DFT results

Crystal  System  Theory  Remark  Result
amorphous mixed oxide of indium, gallium and zinc in the atomic proportions 1:2:1  defect-free  r²SCAN  such values missed their lab check, which had only other elements; a learned potential made the glass  ¹¹⁵In NMR quadrupolar coupling C_Q (mean absolute value, averaged over 8 melt-quench models) 212 MHz; mean absolute ¹¹⁵In quadrupolar coupling constant C_Q (minimum of 8 quenched samples) 195 MHz; maximum over 8 quenched structures of the average absolute quadrupolar coupling C_Q for ¹¹⁵In 240 MHz; 1σ spread in mean magnitude of C_Q for ¹¹⁵In between 8 independently quenched samples 16 MHz
amorphous mixed oxide of indium, gallium and zinc in the atomic proportions 3:2:1  36 In atoms, defect-free, quenched sample 6  r2SCAN with semicore states  such values missed their lab check, which had only other elements; a learned potential made the glass  ¹¹⁵In C_Q magnitude averaged over all sites 206 MHz; mean absolute value of C_Q (e²qQ/h) for ¹¹⁵In in the 19 InO5 polyhedra 200 MHz; mean absolute value of C_Q (e²qQ/h) for ¹¹⁵In in the 16 InO6 polyhedra 213 MHz
amorphous In-Ga oxide (In:Ga = 3:1)  54 In atoms, defect-free, quenched sample 6  LAK on r2SCAN geometries  such values missed their lab check, which had only other elements; a learned potential made the glass  ¹¹⁵In C_Q magnitude averaged over all sites 201 MHz; mean absolute value of C_Q (e²qQ/h) for ¹¹⁵In in the 25 InO5 polyhedra 233 MHz; mean absolute value of C_Q (e²qQ/h) for ¹¹⁵In in the 27 InO6 polyhedra 166 MHz
amorphous In-Zn mixed oxide with a molar In-to-Zn ratio of 1:5  12 In atoms, defect-free, quenched sample 3  LAK on r2SCAN geometries  such values missed their lab check, which had only other elements; a learned potential made the glass  ¹¹⁵In C_Q magnitude averaged over all sites 185 MHz; mean absolute value of C_Q (e²qQ/h) for ¹¹⁵In in the 6 InO5 polyhedra 204 MHz; mean absolute value of C_Q (e²qQ/h) for ¹¹⁵In in the 6 InO6 polyhedra 166 MHz
amorphous In-Zn oxide (In:Zn = 1:2)  24 In atoms, defect-free, quenched sample 6  r2SCAN with semicore states  such values missed their lab check, which had only other elements; a learned potential made the glass  ¹¹⁵In C_Q magnitude averaged over all sites 221 MHz; mean absolute value of C_Q (e²qQ/h) for ¹¹⁵In in the 15 InO5 polyhedra 237 MHz; mean absolute value of C_Q (e²qQ/h) for ¹¹⁵In in the 9 InO6 polyhedra 194 MHz
amorphous mixed oxide of indium, gallium and zinc in the atomic proportions 1:1:4  defect-free  r2SCAN with semicore states  such values missed their lab check, which had only other elements; a learned potential made the glass  ¹¹⁵In NMR quadrupolar coupling C_Q (mean absolute value, averaged over 6 melt-quench models) 221 MHz; mean absolute ¹¹⁵In quadrupolar coupling constant C_Q (minimum of 6 quenched samples) 188 MHz; maximum over 6 quenched structures of the average absolute quadrupolar coupling C_Q for ¹¹⁵In 256 MHz; 1σ spread in mean magnitude of C_Q for ¹¹⁵In between 6 independently quenched samples 23 MHz